Simulation summary

According to PET-MAD-S 1.6+D3(BJ) (machine-learned potential), Sn₂SiGeO₈ [Pmmm] (uniaxial strain ε = +1% along [100]) has a volume per atom of 10.4 Å3/atom.